DFT results

Calculations on CdY2Ag (P4/mmm) (+1.2% biaxial strain in the (001) plane) with MACE-MPA-0 (machine-learned potential) yield a lowest optical phonon at the zone centre (negative if imaginary) of 76.54 cm⁻¹.
Calculations on trigonal ZrHf₃S₅Te₃ (P3m1) with r²SCAN+D3(BJ) (remark: without LO-TO splitting) yield a highest zone-center phonon frequency of 313 cm⁻¹.